With RPBE//rev-vdW-DF2, we obtain for atomic H adsorbed on Ru(10-15) precovered with 1.8 dmbd per nm² (1.69 nm² cell, dmbd: 2,3-dimethylbutadiene) (remark: the same calculation in rev-vdW-DF2 missed its lab check on clean surfaces; the clean surface's cell may differ in width) a ΔΔE_ads vs. clean surface (positive = weaker binding) of 0.01 eV. With optB88-vdW//rev-vdW-DF2, we obtain for MoOCl<sub>3</sub> on the (110) surface of molybdenum precovered with 7.1 CH<sub>3</sub> species per nm² (surface cell area 1.12 nm²) (remark: the same calculation in rev-vdW-DF2 missed its lab check on clean surfaces; the layer rearranges into a higher form than its reference, and a lower one may exist; an adsorbed state may be short-lived; it may split as it lands) a ΔΔE_ads vs. clean surface (positive = weaker binding) of 2.61 eV.